Calculated properties

HfZr5N4 (C2/m) was studied in r²SCAN, where its reflectance (450 nm) equals 47 %, its reflectance (550 nm) equals 55 %, its reflectance (633 nm) equals 54 % and its reflectance (650 nm) equals 54 %.
Within r²SCAN, La3PdIn5 (P-62m) is found to have a reflectance (450 nm) of 54 %, a reflectance (550 nm) of 56 %, a reflectance (633 nm) of 58 % and a reflectance (650 nm) of 59 %.
YZrGa (I4/mmm) was studied in r²SCAN, where its reflectance (450 nm) equals 38 %, its reflectance (550 nm) equals 45 %, its reflectance (633 nm) equals 57 % and its reflectance (650 nm) equals 58 %.
InOSr3 (C2/c) was studied in r2SCAN+rVV10, where its reflectance (450 nm) equals 38 %, its reflectance (550 nm) equals 42 %, its reflectance (633 nm) equals 46 % and its reflectance (650 nm) equals 46 %.
Within r²SCAN, CuRhZn3 (Cmcm) is found to have a reflectance (450 nm) of 45 %, a reflectance (550 nm) of 52 %, a reflectance (633 nm) of 62 % and a reflectance (650 nm) of 63 %.
Ag7As (Fm-3m) was studied in r²SCAN, where its reflectance (450 nm) equals 69 %, its reflectance (550 nm) equals 73 %, its reflectance (633 nm) equals 74 % and its reflectance (650 nm) equals 76 %.
ordered Fe3Ge0.5Si0.5 (P4/mmm) was studied in r²SCAN, where its reflectance (450 nm) equals 52 %, its reflectance (550 nm) equals 62 %, its reflectance (633 nm) equals 63 % and its reflectance (650 nm) equals 62 %.
CaCoGa2 (R-3m) was studied in r²SCAN, where its reflectance (450 nm) equals 51 %, its reflectance (550 nm) equals 59 %, its reflectance (633 nm) equals 63 % and its reflectance (650 nm) equals 63 %.
Within r²SCAN, Cu7Zr2 (C2/m) is found to have a reflectance (450 nm) of 52 %, a reflectance (550 nm) of 56 %, a reflectance (633 nm) of 60 % and a reflectance (650 nm) of 62 %.
Within r²SCAN, CaIn4Sn (Cmcm) is found to have a reflectance (450 nm) of 80 %, a reflectance (550 nm) of 82 %, a reflectance (633 nm) of 83 % and a reflectance (650 nm) of 83 %.
Co2Ni9Ga (P4/mmm) was studied in r²SCAN, where its reflectance (450 nm) equals 65 %, its reflectance (550 nm) equals 67 %, its reflectance (633 nm) equals 68 % and its reflectance (650 nm) equals 68 %.
Within r²SCAN, FeGeMg (P4/nmm) is found to have a reflectance (450 nm) of 40 %, a reflectance (550 nm) of 40 %, a reflectance (633 nm) of 45 % and a reflectance (650 nm) of 48 %.
TiTa2Ru3 (P4/mmm) was studied in r²SCAN, where its reflectance (450 nm) equals 58 %, its reflectance (550 nm) equals 52 %, its reflectance (633 nm) equals 49 % and its reflectance (650 nm) equals 49 %.
Within r²SCAN, La7Ni16 (I-42m) is found to have a reflectance (450 nm) of 54 %, a reflectance (550 nm) of 54 %, a reflectance (633 nm) of 54 % and a reflectance (650 nm) of 54 %.
Within r²SCAN, CaNi4P3 (P4/mmm) is found to have a reflectance (450 nm) of 40 %, a reflectance (550 nm) of 43 %, a reflectance (633 nm) of 40 % and a reflectance (650 nm) of 42 %.
Au5Ga2Sr (Immm) was studied in r²SCAN, where its reflectance (450 nm) equals 64 %, its reflectance (550 nm) equals 71 %, its reflectance (633 nm) equals 71 % and its reflectance (650 nm) equals 71 %.
Within r²SCAN, AgSn4Sr (P2_1/m) is found to have a reflectance (450 nm) of 69 %, a reflectance (550 nm) of 72 %, a reflectance (633 nm) of 74 % and a reflectance (650 nm) of 74 %.
Within r²SCAN, Mn3VZr2 (R-3m) is found to have a reflectance (450 nm) of 55 %, a reflectance (550 nm) of 53 %, a reflectance (633 nm) of 53 % and a reflectance (650 nm) of 53 %.
Within r²SCAN, Ba3YZn4 (P4/mmm) is found to have a reflectance (450 nm) of 60 %, a reflectance (550 nm) of 51 %, a reflectance (633 nm) of 58 % and a reflectance (650 nm) of 59 %.
GaPd4Zn2Zr (P4/mmm) was studied in r²SCAN, where its reflectance (450 nm) equals 48 %, its reflectance (550 nm) equals 44 %, its reflectance (633 nm) equals 41 % and its reflectance (650 nm) equals 41 %.
Ca3Mg2Zn7 (R-3m) was studied in r²SCAN, where its reflectance (450 nm) equals 65 %, its reflectance (550 nm) equals 73 %, its reflectance (633 nm) equals 73 % and its reflectance (650 nm) equals 75 %.
AgCu2SbTe4 (I-42m) was studied in r2SCAN+rVV10, where its reflectance (450 nm) equals 35 %, its reflectance (550 nm) equals 41 %, its reflectance (633 nm) equals 41 % and its reflectance (650 nm) equals 40 %.
NSnSr2Zn (P2_1/m) was studied in r2SCAN+rVV10, where its reflectance (450 nm) equals 35 %, its reflectance (550 nm) equals 41 %, its reflectance (633 nm) equals 40 % and its reflectance (650 nm) equals 40 %.
Within r²SCAN, CrTi2V3 (R-3m) is found to have a reflectance (450 nm) of 58 %, a reflectance (550 nm) of 62 %, a reflectance (633 nm) of 63 % and a reflectance (650 nm) of 63 %.
Within r²SCAN, Ti5PdPt2 (P-4m2) is found to have a reflectance (450 nm) of 51 %, a reflectance (550 nm) of 52 %, a reflectance (633 nm) of 59 % and a reflectance (650 nm) of 59 %.
Within r²SCAN, N6NbSc5 (C2/m) is found to have a reflectance (450 nm) of 21 %, a reflectance (550 nm) of 12 %, a reflectance (633 nm) of 10 % and a reflectance (650 nm) of 13 %.
Within r²SCAN, Sr3Rh7Ga2 (R-3m) is found to have a reflectance (450 nm) of 57 %, a reflectance (550 nm) of 63 %, a reflectance (633 nm) of 67 % and a reflectance (650 nm) of 67 %.
BaCu2In (R-3m) was studied in r²SCAN, where its reflectance (450 nm) equals 35 %, its reflectance (550 nm) equals 55 %, its reflectance (633 nm) equals 65 % and its reflectance (650 nm) equals 65 %.
BiPd2Sc2 (P4/mbm) was studied in r²SCAN, where its reflectance (450 nm) equals 55 %, its reflectance (550 nm) equals 59 %, its reflectance (633 nm) equals 60 % and its reflectance (650 nm) equals 60 %.
BaGePd2Se4 (I-42m) was studied in r2SCAN+rVV10, where its reflectance (450 nm) equals 22 %, its reflectance (550 nm) equals 29 %, its reflectance (633 nm) equals 33 % and its reflectance (650 nm) equals 36 %.
P3Sc4Se (Cmmm) was studied in r²SCAN, where its reflectance (450 nm) equals 38 %, its reflectance (550 nm) equals 36 %, its reflectance (633 nm) equals 34 % and its reflectance (650 nm) equals 34 %.
Ni2RhZn3 (Cmmm) was studied in r²SCAN, where its reflectance (450 nm) equals 52 %, its reflectance (550 nm) equals 58 %, its reflectance (633 nm) equals 59 % and its reflectance (650 nm) equals 60 %.